Computed values

* Rh2AlGa [P21]: DFT-r2SCAN energy of mixing from RhAl and RhGa in the P213 structure 1.246 meV/atom